Q: What does transition-state theory on optB88-vdW//r2SCAN+rVV10 give for the reaction C6H17N2Si* → CH2* + C5H15N2Si* at a full inhibitor layer of bis(dimethylamino)dimethylsilane (bound by SiMe2(NMe2)2 → SiC6H17N2* + ½ H2; 1.9 per nm²) on pristine Ru(0001) (1.57 nm² supercell) (remark: r2SCAN+rVV10 missed its lab check on layers' densities and losses; faster ways of decomposing weren't searched; the product can fall back, so it assumes a further step that takes 1 s; the products may lie far above their lowest places; with estimated vibrations)?
A: The lg(r_net / s⁻¹) per site, competing pathways excluded, T = 150 °C is 3.2, the lg(r_net / s⁻¹) per site, competing pathways excluded, T = 250 °C is 2.5, the lg(r_net / s⁻¹) per site, competing pathways excluded, T = 350 °C is 2.0 and the lg(r_net / s⁻¹) per site, competing pathways excluded, T = 450 °C is 1.6.

Q: What does ωB97M-V//r2SCAN+rVV10 give for tetrakis(dimethylamido)hafnium adsorbed on a full inhibitor layer of benzotriazole (bound by benzotriazole + OH* → C6H4N3* + H2O; 4.2 per nm²) on amorphous HfO2 surface with an OH density of 6.7 nm⁻² (1.19 nm² supercell) (remark: not checked against measurements; one patch of a glass that a learned potential made)?
A: The molecular adsorption energy (negative if bound) is -0.99 eV.

Task: estimate the r2SCAN+rVV10 result for the reaction Ru(PhEt)(Et-chd) → Ru(PhEt)* + Et-chd (with further changes of bonds; Ru(PhEt)(Et-chd) = (1-ethyl-1,4-cyclohexadiene)(ethylbenzene)ruthenium) on α-cristobalite SiO2(101) with 4.9 single silanols per nm² (1.63 nm² cell) (remark: other bonds change too).
Answer: interatomic distance across the newly formed Ru–O bond in the relaxed product 1.97 angstrom

Task: estimate the rev-vdW-DF2//r2SCAN+rVV10 result for the reaction [C6H6O3P]* + Ru(tmm)(CO)3 → [C6H6O3P]Ru(tmm)(CO)2* + CO (Ru(tmm)(CO)3 = tricarbonyl(trimethylenemethane)ruthenium) at a full inhibitor layer of phenylphosphonic acid (bound by PhPO3H2 → PC6H6O3* + ½ H2; 4.5 per nm²) on bare TiN(100) (1.78 nm² cell) (remark: not checked against measurements; from a constrained structure, not a true saddle; its electronic state is in doubt).
Answer: activation energy from the adsorbed state 5.83 eV

Task: estimate the transition-state theory on optB88-vdW//r2SCAN+rVV10 result for bis(diethylamino)silane adsorbed on a full inhibitor layer of aniline (bound by aniline → C6H6N* + ½ H2; 2.7 per nm²) on pristine W(110) (1.48 nm² supercell) (remark: not checked against measurements; with estimated vibrations).
Answer: E_a(molecular desorption, 250 °C) in the Arrhenius rate law 0.92 eV, base-10 logarithm of the rate constant for desorption of the intact molecule in s⁻¹ at 150 °C 8.0, base-10 logarithm of the rate constant for desorption of the intact molecule in s⁻¹ at 250 °C 10.1 and base-10 logarithm of the rate constant for desorption of the intact molecule in s⁻¹ at 350 °C 11.5

Task: estimate the transition-state theory on rev-vdW-DF2//r2SCAN+rVV10 result for the reaction Ru(EtCp)(dmpd) → Ru(dmpd)* + EtCp* (Ru(EtCp)(dmpd) = (2,4-dimethylpentadienyl)(ethylcyclopentadienyl)ruthenium) at a full inhibitor layer of butanethiol (bound by BuSH → C4H9S* + ½ H2; 6.1 per nm²) on pristine Cu(111) (in-plane cell area 1.48 nm², pressure of the gas 10 Pa) (remark: not checked against measurements; a surface atom is drawn up, over an unknown barrier; from a constrained structure, not a true saddle; its electronic state is in doubt; with estimated vibrations).
Answer: log10 k_fwd (k_fwd in s⁻¹, adsorbed reactant) at 250 °C -25.7

Task: estimate the transition-state theory on r2SCAN+rVV10 result for tetrakis(dimethylamido)hafnium adsorbed on a full inhibitor layer of aniline (bound by aniline → C6H6N* + H*; 2.7 per nm²), less one molecule per cell, on adsorbate-free (010) face of NiSi (Miller indices referred to the Pnma cell with b shortest) (in-plane cell area 1.13 nm², pressure of the gas 10 Pa) (remark: not checked against measurements; the slab has a lower form; with estimated vibrations).
Answer: log10 of the equilibrium site occupancy (fraction of sites) by the intact molecule at 250 °C, neglecting reactions -5.0

Q: What does transition-state theory on ωB97M-V//r2SCAN+rVV10 give for H2 adsorbed on amorphous Al2O3 with 7.2 OH/nm² after Ru(chd)(CO)3 → Ru(chd)(CO)2* + CO (1.11 nm² supercell) (remark: not checked against measurements; one patch of a glass that a learned potential made; the slab has a lower form)?
A: The E_a(molecular desorption, 250 °C) in the Arrhenius rate law is 0.03 eV, the base-10 logarithm of the rate constant for desorption of the intact molecule in s⁻¹ at 150 °C is 12.8, the base-10 logarithm of the rate constant for desorption of the intact molecule in s⁻¹ at 250 °C is 12.9, the base-10 logarithm of the rate constant for desorption of the intact molecule in s⁻¹ at 350 °C is 12.9 and the base-10 logarithm of the rate constant for desorption of the intact molecule in s⁻¹ at 450 °C is 12.9.